DFT results

crystal, symmetry, case, experimental value, theory, remark, result
Sc4SeS5, Pm, -, -, DFT-HSE06, doubtful: it includes the strain energy of another functional's geometry, ΔE_mix vs. P21/m Sc2Se3 and P21/m Sc2S3 -1.380 meV atom⁻¹
RuMo, No. 221, in the unit cell of VRu, -, vdW-DF-cx, -, mean density of states in a window of roughly ±0.2 eV centred on E_F 1.849 states/eV per atom; average electron speed at the Fermi level 3.758 10⁵ m/s
HfO2, Pca21, -2% uniaxial strain along [010], "unstrained HfO2 (monoclinic, P21/c): thermal conductivity 1.14 W/(m K)", PET-MAD-S 1.6 (machine-learned potential), -, directionally averaged lattice thermal conductivity κ_L at 300 K 11.81 W m-1 K-1; average lattice thermal conductivity of the isotopically pure crystal at 300 K 11.85 W m-1 K-1
TlAgNa2Br3Cl3, No. 1, -, -, DFT-r2SCAN, -, volume 27 A^3/atom
Mg2TiO4 (magnesium orthotitanate), No. 164, -, "Mg2TiO4 (cubic, Fd-3m): refractive index 1.959 (at 589 nm)", r2SCAN+D3(BJ)-ATM, -, "min. optical phonon freq. at Γ (imag. as negative) 93.99 1/cm; relative permittivity ε_r (electronic contribution, averaged over directions) 3.295; orientationally averaged refractive index in the long-wavelength limit 1.815; n_e − n_o 0.064"
Al2BAs3, No. 44, ε_biax = -0.5% in the (100) plane, -, DFT-PBEsol, -, strain energy 0.650 meV atom⁻¹; average in-plane stress (tensile positive) -1.048 GPa
α-quartz silica, No. 154, at 1.5 gigapascals, "SiO2 (quartz, P3121) at ambient pressure: bulk modulus 36 GPa (298 K)", DFT-r2SCAN, -, bulk modulus B_0 46 GPa
SnSr3Se4, No. 65, -, -, DFT (LDA), -, harmonic mean of the directional hole effective masses 0.694 m_e
NiPtCo4, No. 191, at 9 gigapascals, -, DFT-PBEsol, -, volume 11 A^3/atom
Zn2AuHf, No. 216, -, -, DFT-HSE06, -, min. optical phonon freq. at Γ (imag. as negative) 111.4 1/cm
Ni2IrSr2, No. 71, -, -, BEEF-vdW, -, ΔE_f -0.2 eV atom⁻¹
CuGaOS, No. 166, -, -, MACE-MPA-0 (machine-learned potential), doubtful: the cell is unstable against strain in DFT, single-crystal elastic constant C11 112.9 GPa; single-crystal elastic constant C12 130.7 GPa; single-crystal elastic constant C13 82.96 GPa; single-crystal elastic constant C33 190.5 GPa; single-crystal elastic constant C44 24.13 GPa
CdZnH2O2F2, No. 6, -, -, DFT-PBEsol, -, S-wave velocity of the polycrystalline material 2.091 km/s; elastic Debye temperature θ_D 325.6 K
Sr2Fe2OS2Cl2, I4/mmm, -, -, MACE-MPA-0 (machine-learned potential), -, arithmetic mean of the Voigt and Reuss shear moduli 15.18 GPa; Young's modulus (Voigt–Reuss–Hill average) 41.66 GPa; single-crystal elastic constant C11 71.66 GPa; single-crystal elastic constant C12 56.49 GPa; single-crystal elastic constant C13 35.97 GPa; single-crystal elastic constant C33 89.93 GPa
ZnPt2Ru, No. 123, -, -, DFT-PBEsol, -, ΔE_f -0.1 eV atom⁻¹
La3O2S, No. 164, -, -, MACE-MPA-0 (machine-learned potential), -, min. optical phonon freq. at Γ (imag. as negative) 80.46 1/cm